Computed values

Formula, Space group, Case, Method, Result
(100) tetragonal K2CdGeSe4 surface, I-42m, 7.9 Å film, hybrid DFT (HSE06), surface energy per unit area 0.18 J/m²
tetragonal Al7PSb6, I-4m2, -, rMGGAC, calculated largest E_g near the Fermi energy 1.535 eV; calculated energy gap between occupied and unoccupied states 1.535 eV
(001) monoclinic Cs2PaF7 surface, C2/c, 13.9 Å film, DFT (r2SCAN), surface energy per unit area 0.20 J/m²
orthorhombic Ca2CdSb2, Cmc2_1, -, PET-MAD-S 1.6+D3(BJ) (machine-learned potential), heat of formation -0.98 eV/atom